Computed values

[r²SCAN+rVV10 shifted to the HSE06 gap] PaS3 in P21/m: calculated absorption onset relative to the band gap = 0.07 eV, photon energy hν at the 10 per micron onset of direct absorption = 2.08 eV